## single Pd-for-Ti substitution 1.3 Å deep in the Si-terminated C49-TiSi2(021) slab, axes a < c < b, Pd relaxes off the site
rev-vdW-DF2 results
remark: this method missed its lab check on pure metals; the real surface would probably be partly covered by its own adatoms
substitution energy (Pd taken from solid Pd, Ti returned to solid Ti): 1.46 eV
segregation energy (from the like site 4.5 Å deep, negative if this site is favored): -0.97 eV

## one Rh dopant at a first-layer Ru lattice site of the Ru(10-10) slab
RPBE on rescaled rev-vdW-DF2 geometries results
remark: the same calculation in rev-vdW-DF2 missed its lab check on pure metals
substitution energy (Rh taken from solid Rh, Ru returned to solid Ru): -0.39 eV
segregation energy (from the like site 4.6 Å deep, negative if this site is favored): -0.34 eV

## TiSi(210) slab with one Br atom substituted at the Ti site 3.1 Å below its Si/Ti-terminated surface, axes b < c < a, Br relaxes off the site
BEEF-vdW on rescaled rev-vdW-DF2 geometries results
remark: the same calculation in rev-vdW-DF2 missed its lab check on pure metals
substitution energy (Br taken from gaseous HBr minus ½ H2, Ti returned to solid Ti): 5.02 eV
segregation energy (from the like site 5.1 Å deep, negative if this site is favored): -1.10 eV